Calculated properties

- CsKNaLiTe2 [Pmm2]: r2SCAN+D3(BJ) maximum zone-centre phonon frequency ω_max of the modelled cell 263.5 cm-1, mixing enthalpy with respect to P4mm CsKNa2Te2 and P4mm CsKLi2Te2 18.87 meV/atom
- Mg2Ga2PN [Imma]: PET-OMAD-S (machine-learned potential) maximum zone-centre phonon frequency ω_max of the modelled cell 682.6 cm-1
- tetragonal WO3 [P4/nmm], (100) plane strained biaxially by -3.6%, remaining dimensions unchanged: rev-vdW-DF2 maximum zone-centre phonon frequency ω_max of the modelled cell 1137 cm-1, energy relative to the unstrained structure 48.72 meV/atom, average of the two in-plane principal stresses (tension taken as positive) -17.32 GPa
- CdCu2SiS2TeSe [P1]: r²SCAN maximum zone-centre phonon frequency ω_max of the modelled cell 473.3 cm-1, mixing enthalpy with respect to C2 Cu2CdSiS2Se2 and C2 Cu2CdSiS2Te2 6.495 meV/atom
- AlIn2N3 [Pm]: PBEsol maximum zone-centre phonon frequency ω_max of the modelled cell 678.8 cm-1
- InGaSc3N5 [Imm2]: SevenNet-0 (machine-learned potential) maximum zone-centre phonon frequency ω_max of the modelled cell 610.1 cm-1
- AlInGa2N2As2 [Pm]: r²SCAN maximum zone-centre phonon frequency ω_max of the modelled cell 595.7 cm-1, mixing enthalpy with respect to Pmc21 InGaNAs and Pmc21 AlGaNAs 28.77 meV/atom
- GaTeI [P-1]: HSE06+D3(BJ) maximum zone-centre phonon frequency ω_max of the modelled cell 266.9 cm-1
- MgHfIrGa [F-43m]: PBEsol maximum zone-centre phonon frequency ω_max of the modelled cell 320.7 cm-1
- InHf3 [Fmmm]: HSE06 maximum zone-centre phonon frequency ω_max of the modelled cell 164.5 cm-1
- SrH2Se2 [C2/m]: PET-MAD-S 1.6+D3(BJ) (machine-learned potential) maximum zone-centre phonon frequency ω_max of the modelled cell 2454 cm-1
- Al2Ag2Se2TeS [P1]: r²SCAN maximum zone-centre phonon frequency ω_max of the modelled cell 409.8 cm-1, mixing enthalpy with respect to Cc AgAlSeTe and Cc AgAlSeS 9.524 meV/atom